Computed values

MgHg$_2$Te$_3$ [Imm2, No. 44] by OFR2 → hole mass (harmonic mean over directions) 0.135 m_e
ordered Si$_{0.5}$Sn$_{0.5}$ [Cm, No. 8] by hybrid DFT (HSE06) → formation energy 0.43 eV per atom
ordered Cd$_{0.25}$Mg$_{0.75}$O [P$\bar{4}$m2, No. 115] by MACE-MPA-0 (machine-learned potential) (remark: without LO-TO splitting) → highest zone-center phonon frequency 579 cm⁻¹
YAlSbAsO8 [I-4m2], on the lattice of YScSbAsO8 by HISS → theoretical band gap 4.14 eV
ScZrSnN [P$\bar{6}$m2, No. 187] by rSCAN → volume 17.0 Å³ per atom
MnReRh4Al6 [I4/mmm] by rMS-RPBEl → formation energy -0.85 eV per atom
CdSiF$_6$ [R$\bar{3}$, No. 148], -1% biaxial strain in the (10-10) plane by hybrid DFT (HSE06) (remark: without LO-TO splitting) → highest zone-center phonon frequency 710 cm⁻¹
TiRuAl$_2$ [F$\bar{4}$3m, No. 216], at 12 GPa by MS2 → theoretical band gap 0.55 eV